First-principles data

According to r2SCAN, ZrO2 (P21/c) (baddeleyite structure, axes a < b < c, β = 99°, in shear on (110) along [00-1], other stresses relaxed) has a volume change (at 1.4% shear strain) of 0.1 %, a volume change (at 3.5% shear strain) of 0.3 %, a volume change (at 7% shear strain) of 0.6 %, a volume change (at 8.8% shear strain) of 0.9 %, a volume change (at 10.5% shear strain) of 1.3 % and a volume change (at 11% shear strain) of 1.4 %.

According to LAK ΔSCF on r2SCAN geometries, an Al atom (bonded to 11 Ti at 2.81 to 2.97 Å; 3.1 Å from the defect's centre; 4.1 Å into the electrode from the electrode's other outer plane) at a Ti vacancy (4.1 Å into the electrode from the electrode's outer plane) in a stack of monoclinic HfO2(001) between Ti3AlC(001) electrodes (remark: atoms' shifts narrowly missed their lab check; one small model of the interface; the stack's own moments are left out; the frozen core made Al's shifts 12% off in test molecules) has a core-level Al 2p binding-energy shift (relative to the same atom without the defect) of -0.30 eV.

At the RPBE//rev-vdW-DF2 level, atomic H adsorbed on Al/Cu-terminated θ-CuAl2(101) (remark: the same calculation in rev-vdW-DF2 missed its lab check) shows a formation energy (against H2(g)) of -0.17 eV.

At the harmonic transition-state theory on rev-vdW-DF2 level, the splitting of surface-bound SiH3Cl into adsorbed SiH2Cl and one hydrogen adatom on the silicon-terminated (112) face of tetragonal MoSi2 precovered with 6.5 bromine atoms per square nanometer (lateral cell area: 1.24 nm²) (remark: this method missed its lab check on clean surfaces' barriers; the layer has a lower arrangement that the search missed; the barrier may be too high, as the path starts above the reactants' lowest state; the surface itself rearranges; the layer rearranges into a higher form than its reference, and a lower one may exist) shows a log10 of the reaction probability per collision from the gas (300 °C, if the layer doesn't block it) of -9.6.

At the HSE06 on r2SCAN+rVV10 geometries level, Sc/Cl co-substituted polar orthorhombic ZrO2, Sc at 6.25% of the cation sublattice and Cl at 3.12% of the anion sublattice (stress-free, one Zr30Sc2O62Cl2 SQS, most favourable unconstrained ferroelectric reversal path identified in a cell of 32 f.u.) (remark: not checked against measurements) shows a switching barrier of 49.4 meV per formula unit.

At the r2SCAN+rVV10 level, the reaction Ni(CH3COO)* + Cl* + CH3COOH(g) → Ni(CH3COO)2* + HCl(g) at a top Ni atom (originally bonded to 5 Cl) on NiCl2(10-14) surface (A = 1.44 nm² per surface cell) (remark: not checked against measurements) shows a reaction energy of the ligand's uptake of 0.19 eV.

According to r2SCAN, Si on a Hf site at the (100) twin boundary of monoclinic HfO2 (Hf-site substitution at 3.9 Å from the boundary plane, charge 0, 1.10 nm² per solute atom) (remark: not checked against measurements) has a segregation energy from a substitutional site in bulk HfO2 (negative if bound) of -0.05 eV.

At the r2SCAN molecular dynamics level, the recoil ejection of N from the surface of GaN(0001), with H on three in four of the top Ga atoms (T = 0 K, cell area A = 1.05 nm², E_recoil = 11.93 eV, outward and ⊥ surface, N bound to 4 substrate Ga atoms, height −2.31 Å relative to the topmost atom, single trajectory) shows a kinetic energy of the N along the normal (at 4.29 fs) of 10.58 eV, a kinetic energy of the N along the normal (at 8.95 fs) of 8.50 eV, a kinetic energy of the N along the normal (at 13.29 fs) of 6.38 eV, a kinetic energy of the N along the normal (at 20.12 fs) of 3.73 eV, a kinetic energy of the N along the normal (at 27.63 fs) of 2.26 eV and a kinetic energy of the N along the normal (at 37.94 fs) of 1.22 eV.

At the rev-vdW-DF2 level, the band of the antisymmetric Si-O stretch of O bonded to two Si (one mode per cell) at the reacting site after the step O-SiMe3* + SiH2(NEt2)2 → O-SiH2(NEt2)* + SiMe3(NEt2) (earlier: SiMe3(NMe2) binds at O-H and loses NMe2 as HNMe2) on SiO2(101) (α-cristobalite, 4.9 single silanols/nm²) (A_cell = 1.6 nm²) (remark: the product may have lower forms) shows a mean length of the stretching bonds of 1.633 Å.

According to r2SCAN+rVV10 on rescaled PBEsol geometries, the [011]-oriented step edge on the (100) face of nickel (Ni) (No. 225) (obtained from the unreconstructed stepped (11 -1 1) surface with single-layer steps and 13.5 Å terraces) (remark: this method missed its lab check) has a step formation energy per period of 180 meV and a step formation energy per length of 73.2 meV/Å.

At the r2SCAN+rVV10//rev-vdW-DF2 level, the reaction Ru(Me-amd)2(CO)* → Ru(Me-amd)(CO)* + Me-amd* on Al/Ru-terminated RuAl(110) (Me-amd: N,N'-dimethylacetamidinate) (remark: this method puts whole depositions too far uphill; the slab's lower magnetic state isn't used) shows a reaction energy (each species adsorbed separately) of -0.02 eV.

At the transition-state theory on HSE06-D3(BJ)//r2SCAN+rVV10 with a CCSD(T) cluster correction level, the reaction N-H* + TiF4 → N-TiF3* + HF (first ligand exchange) on β-Si3N4(0001) functionalized with 6.0 NH2 and 6.0 NH per square nanometer (lateral cell size 1.50 nm²) (remark: r2SCAN+rVV10 missed its lab check on barriers; the products lie above the transition state) shows a log10 of the rate of crossing the barrier in s⁻¹ (from the gas at 1 Torr, per free site, 300 °C) of 0.7, a log10 of the rate of crossing the barrier in s⁻¹ (from the gas at 1 Torr, per free site, 400 °C) of 0.8, a log10 of the rate constant of crossing the barrier in s⁻¹ (from the adsorbed state, 100 °C) of -4.7, a log10 of the rate constant of crossing the barrier in s⁻¹ (from the adsorbed state, 200 °C) of -0.9, a log10 of the rate constant of crossing the barrier in s⁻¹ (from the adsorbed state, 300 °C) of 1.6 and a log10 of the rate constant of crossing the barrier in s⁻¹ (from the adsorbed state, 400 °C) of 3.4.

At the optB88-vdW on rev-vdW-DF2 geometries level, an ordered monolayer of the thiol C12H26S (R-SH → RS* + ½ H2, R = dodecyl) on clean Al(111) (coverage 3.63 molecules nm⁻², 1 per surface cell) (remark: not checked against measurements; a thicker slab binds a little more weakly) shows a reaction energy per molecule (from the uncoated surface and the gas, negative if favourable) of -2.58 eV.

At the HSE06 level, Y on Hf's site next to interstitial H in HfSiO4 (I41/amd) (in its lowest form at each charge) (remark: the supercell may bias an open shell's anisotropy; not checked against measurements) shows a change in formation energy at a hydrostatic volume change of -1.5% (charge +1, Fermi level at the valence band top) of 228 meV, a change in formation energy at a hydrostatic volume change of +1.5% (charge +1, Fermi level at the valence band top) of -226 meV, a change in formation energy at -2% biaxial strain in the (001) plane (charge +1, Fermi level at the valence band top) of 396 meV, a change in formation energy at +2% biaxial strain in the (001) plane (charge +1, Fermi level at the valence band top) of -381 meV, a change in formation energy at -1% strain under uniaxial stress along [100] in the most favourable orientation (charge +1, Fermi level at the valence band top) of 67 meV and a change in formation energy at +1% strain under uniaxial stress along [100] in the most favourable orientation (charge +1, Fermi level at the valence band top) of -114 meV.

According to PBE0-D3(BJ) on r2SCAN+rVV10 geometries, the reaction Si-Si + CH3OH → Si-OCH3 + H-Si of one molecule with one Si-Si bond in non-crystalline SiC hydrogenated to 42 at.% H (cell formula Si40C44H60) (bond length 2.4 Å, site chosen for a low transition state and low product, attacked atom Si (3 C, 1 Si), leaving atom Si (3 C, 1 Si, at 96°, 101° and 118° to the bond)) (remark: not checked against measurements; the glass is a bond-switching model) has an energy of the molecule beside the bond before it reacts (relative to the free gas and the empty glass) of -0.45 eV.

At the r2SCAN level, Li/Ta co-doped zinc-blende AlN (8.33% Li and 8.33% Ta, as fractions of cation sites) (no applied stress, one SQS realization with cell contents Al40Li4Ta4N48) (remark: not checked against measurements) shows a lattice constant a of 4.424 Å.

At the r2SCAN + T-matrix and Boltzmann transport level, interstitial Mg in AlSb (F-43m) (charge +2, no free-carrier scattering, 1e20 defects/cm³) (remark: this method missed its lab check on dopants that give free carriers; the defect's scattering is probably a little low) shows a reduction of the lattice thermal conductivity at 300 K of 41 % and an added thermal resistivity at 300 K of 11 m K/kW.

According to PBEsol on rescaled r2SCAN geometries, the silicon–oxygen pair, where silicon replaces aluminum and oxygen is displaced from the center of a vacant nickel site, in nickel monoaluminide (NiAl) (No. 221) (CsCl-type structure, 108-site supercell) (remark: not checked against measurements; may include binding to the vacancy beside O) has a binding energy (of the most stable configuration found, positive if they attract) of 0.053 eV.

According to r2SCAN, an O atom (bonded to 1 In, 2 Ga and 1 Zn; 3.01 Å from the defect) at an O vacancy with one H 2.7 Å away (charge -1; as H on metal; the missing O was bonded to 1 In and 3 Zn; the metals nearest to the vacant site are In at 1.4 Å, Zn at 2.2 Å, Zn at 2.4 Å, Zn at 3.0 Å and In at 3.2 Å) in amorphous-phase InGaZnO4 (remark: such values missed their lab check; a learned potential made the glass; metals trap two of the electrons, and in HSE06 such forms are almost never as stable as charge +1; includes a lasting rearrangement of the glass) has a quadrupole coupling C_Q of ¹⁷O of -1.46 MHz and a field-gradient asymmetry η of 0.82.

According to DD-PBE0, interstitial H in a non-crystalline Ga-Sn-Zn mixed oxide (Ga:Sn:Zn = 1:2:4 by moles of metal) (site average) (remark: a learned potential made the glass; not checked against measurements) has an energy as a hydroxyl beside two trapped electrons less that as a hydride (charge -1) of -1.09 eV.

At the r2SCAN level, an In atom (neighbours O at 2.13, 2.14, 2.19 and 2.23 Å; H at 1.83 Å; nearest metal Ga at 2.96 Å; 1.83 Å from the defect) at an O vacancy holding one H (charge -1; as H on metal; the missing O was bonded to 2 In and 1 Ga; nearest metals Ga at 1.7 Å, In at 1.8 Å, In at 2.2 Å, Ga at 3.1 Å and Ga at 3.4 Å) in amorphous In-Ga-Zn oxide (In:Ga:Zn = 3:2:1) (remark: such values missed their lab check, which had only other elements; a learned potential made the glass; it may ionize in a larger cell; metals trap two of the electrons, and in HSE06 such forms are almost never as stable as charge +1) shows a quadrupole coupling C_Q of ¹¹⁵In of -170 MHz and a field-gradient asymmetry η of 0.85.

At the rev-vdW-DF2 level, Mo(HBr)(NH)Br* → Mo(NH)Br* + HBr* on the Mo/N-terminated β-Mo2N(001) surface (remark: this method puts whole depositions too far uphill; the program warned about an electronic state) shows a reaction energy (each species adsorbed separately) of -0.20 eV.

According to r2SCAN, polar orthorhombic (Pca21) Hf0.5Zr0.5O2 with Ba on 3.12% of the cation sites and Ta on 6.25% of the cation sites (stress-free, one quasi-random Zr15Hf14Ta2BaO64 cell, single domain, axis 1 the long one and 3 along the polarization as counted from fluorite) (remark: not checked against measurements) has a piezoelectric constant d33 of -1.9 pm/V, a piezoelectric constant d31 of -5.4 pm/V, a piezoelectric constant d32 of -2.1 pm/V, a piezoelectric constant d15 of -3.3 pm/V, a piezoelectric constant d24 of 9.5 pm/V and a piezoelectric constant d33,f of a clamped film (along c) of -4.06 pm/V.

According to RPBE-D3//r2SCAN+rVV10, MeOH adsorbed on bare Si(111), with adatoms and rest atoms (2×2) (coverage 0.65 per nm², intact) (remark: the same calculation in r2SCAN+rVV10 missed its lab check) has an adsorption energy (negative if bound) of -0.31 eV.

According to transition-state theory with Eckart tunneling on PW6B95-D3(BJ)//ωB97X-D3(BJ), the gas-phase protolysis Pt(CH3)3Cp + HCOOH → Pt(HCOO)(CH3)3 + CpH (remark: the same calculation in ωB97M-V missed its lab check on rates; part of the path wasn't followed, so the barrier may be higher) has a log10 of the rate constant in cm³ molecule⁻¹ s⁻¹ (100 °C, high-pressure limit) of -26.0, a log10 of the rate constant in cm³ molecule⁻¹ s⁻¹ (200 °C, high-pressure limit) of -23.8, a log10 of the rate constant in cm³ molecule⁻¹ s⁻¹ (300 °C, high-pressure limit) of -22.3 and a log10 of the rate constant in cm³ molecule⁻¹ s⁻¹ (400 °C, high-pressure limit) of -21.2.

According to rev-vdW-DF2, the step HCOOH* → HCOO* + H* on hfac-precovered Rh(111) (1.3 hfac/nm²) (1.57 nm² cell, hfac: hexafluoroacetylacetonate) (remark: this method missed its lab check on clean surfaces' barriers; the clean surface's value is doubtful; the clean surface's cell may differ in width) has an energy of the transition state less that on the clean surface, both relative to the gas of -0.09 eV.

At the G0W0@ωB97X-D3(BJ)//ωB97X-D3(BJ) level, gaseous Al(EtCp) (name: (ethylcyclopentadienyl)aluminium) shows a binding energy of occupied level 1 (counted from the highest, with levels of like energy grouped) of 7.9 eV.

According to RPBE, an ordered alloy with Re on 1 of 16 W sites in W (Im-3m) (neutral W15Re cell of symmetry Pm-3m, in tension along [100], other stresses relaxed) has a true tensile stress (at 1% tensile strain) of 3.71 GPa, a true tensile stress (at 2.5% tensile strain) of 8.73 GPa, a true tensile stress (at 5% tensile strain) of 16.0 GPa, a true tensile stress (at 7.5% tensile strain) of 21.8 GPa, a true tensile stress (at 10% tensile strain) of 25.2 GPa and a true tensile stress (at 12.5% tensile strain) of 26.3 GPa.

According to rev-vdW-DF2, the reaction Si2Cl6* → 2 SiCl3* on Si-terminated NbSi2(10-12) precovered with 3.9 Si per nm² (1.53 nm² cell) (remark: this method missed its lab check on clean surfaces' barriers; the search may have missed a lower arrangement of the layer; DFT didn't follow the whole path) has an activation barrier from the adsorbed reactant of 0.39 eV and an energy of the transition state relative to the gas-phase reactant of -0.23 eV.

According to HSE06 on r2SCAN+rVV10 geometries, perovskite SrTiO3:Pb (1 Pb_Sr per 8 f.u.) (stress-free, space group R3) (remark: not checked against measurements) has a calculated band gap of 3.59 eV.

At the HSE06 on r2SCAN geometries level, Te-doped BAs (F-43m, 3.12% of As sites substituted, 1.1×10²¹ cm⁻³) (neutral dopants arranged periodically, fixed undoped r2SCAN cell, without spin-orbit interaction) (remark: not checked against measurements) shows a Fermi level above the conduction band edge (undoped host with as many electrons in jellium) of 0.308 eV.

At the r2SCAN level, an O atom (bonded to 4 In; 3.89 Å from the defect) at an O vacancy (charge +2; the missing O was bonded to 3 In; nearest metals In at 2.3 Å, In at 2.4 Å, In at 2.8 Å, In at 3.6 Å and In at 3.6 Å) in In-Ga-Zn oxide (amorphous, 4:1:1 metal atomic ratio) (remark: not checked against measurements; a learned potential made the glass; includes a lasting rearrangement of the glass; without the cell's charged background, about 0.2 eV higher per unit of positive charge; with the core hole its sign may differ) shows an initial-state O 1s binding-energy shift (relative to its element's mean in the defect-free film) of -0.30 eV and an initial-state O 1s binding-energy shift (relative to the same atom without the defect) of 0.49 eV.